First-principles data

monoclinic ZrO2 (space group P21/c), Ti on Zr's site next to interstitial O, charge +1, spin 1/2, about C1 symmetry, nucleus: Zr with 8 O at 2.10 to 2.37 Å, 2.2 Å from the atom with the most spin by PBEsol on HSE06 geometries (remark: the isotropic part is numerically unsure by about 3 MHz; the isotropic part lacks core polarization) -> isotropic ⁹¹Zr HFCC 6.83 MHz